Computed values

| formula | case | method | remark | net per-cycle Ru growth at 100 °C [atoms/nm²] | net per-cycle Ru growth at 200 °C [atoms/nm²] | net per-cycle Ru growth at 300 °C [atoms/nm²] | net per-cycle Ru growth at 400 °C [atoms/nm²] |
|---|---|---|---|---|---|---|---|
| thermal ALD of Ru on Ru(0001) from Ru(acac)3, then (CH3)3CNH2 | doses: 10 Pa for 2 s then 100 Pa for 10 s, with 5 s purges, acac: acetylacetonate | a mean-field microkinetic model on optB88-vdW//rev-vdW-DF2 (worse than guessing on published processes) | this model missed its lab check; the model has no sink for the precursor's carbon, so any that stays limits growth; no growth of Ru, with solid C favoured; that may be false, as this functional puts deposition too far uphill | 0.00 | 0.00 | 0.00 | 0.00 |